We ran r2SCAN+U on norbergite-type Fe₃BO₆ and found that its max. phonon frequency is 1077 cm^-1, its maximum longitudinal phonon frequency at the Gamma point is 1065 cm^-1, its centroid of the phonon DOS is 447 cm^-1, its Debye temperature from the first moment of the phonon density of states is 858 K, its widest gap in the phonon density of states is 87 cm^-1 and its zero-point vibrational energy (ZPVE) is 83.2 meV per atom.

We ran r2SCAN+rVV10 on monoclinic Sr₂AlGeP (space group P2₁/m) (at 600 K) and found that its median group velocity of heat-carrying phonons along the direction of highest thermal conductivity is 1.7 km/s and its κ-weighted median phonon lifetime for transport along the most conductive direction is 3.4 ps.

We ran r2SCAN on tetragonal Ba₃Sc₂O₅Se (space group P4/mmm) (at 600 K) and found that its frequency ω at which the normalized cumulative κL reaches 50% is 79 cm^-1 and its frequency ω at which the normalized cumulative κL reaches 90% is 346 cm^-1.

We ran r2SCAN with spin–orbit coupling on holes in monoclinic BaIr₄S₈ (space group C2/m) (remark: The undoped crystal's own electrons and holes change the coefficient by 10 μV/K or more up to 10¹⁹ per cm³ at 900 K, and the second set's often at heavier doping and lower temperature too. Those values hang on the gap, and on giving electrons and holes the same relaxation time. r2SCAN usually makes a gap too narrow. HSE06 gives these bands a gap of 1.61 eV) and found that its thermoelectric power (TEP) at 900 K with doping of 1e+18 per cubic centimetre is 201 μV K⁻¹, its thermoelectric power (TEP) at 900 K with doping of 1e+19 per cubic centimetre is 567 μV K⁻¹, its thermoelectric power (TEP) at 900 K with doping of 1e+20 per cubic centimetre is 395 μV K⁻¹ and its thermoelectric power (TEP) at 900 K with doping of 1e+21 per cubic centimetre is 203 μV K⁻¹.

When rhombohedral La₆WO₁₂ (space group R3̄) (at 300 K) is calculated with r2SCAN, the lattice thermal conductivity along the a axis is 3.2 W m⁻¹ K⁻¹, the phonon thermal conductivity along b is 3.2 W m⁻¹ K⁻¹ and the κL,c is 4.0 W m⁻¹ K⁻¹.

We ran r2SCAN+rVV10 on monoclinic AuS (space group C2/m) (at 600 K) and found that its κL ∥ a (within one 100 nm grain) is 0.70 W m⁻¹ K⁻¹, its lattice contribution to the thermal conductivity along b within one grain of size 100 nm is 8.1 W m⁻¹ K⁻¹ and its lattice thermal conductivity along the c axis within a single 100 nm grain is 0.76 W m⁻¹ K⁻¹.

When holes in CsCl-type RbBr is calculated with HSE06 with spin–orbit coupling, the thermoelectric power (TEP) at 300 K with doping of 1e+18 per cubic centimetre is 738 μV K⁻¹, the thermoelectric power (TEP) at 300 K with doping of 1e+19 per cubic centimetre is 540 μV K⁻¹, the thermoelectric power (TEP) at 300 K with doping of 1e+20 per cubic centimetre is 345 μV K⁻¹ and the thermoelectric power (TEP) at 300 K with doping of 1e+21 per cubic centimetre is 172 μV K⁻¹.

When hexagonal La₃AgSnSe₇ (space group P6₃) is calculated with r2SCAN, the explicit (electron-phonon) part of the temperature derivative of the energy gap at 300 K is -0.74 meV/K, the explicit (electron-phonon) part of the zero-point shift of Eg is -114 meV and the phonon-induced band gap shift at 300 K (fixed lattice, including zero-point motion) is -275 meV.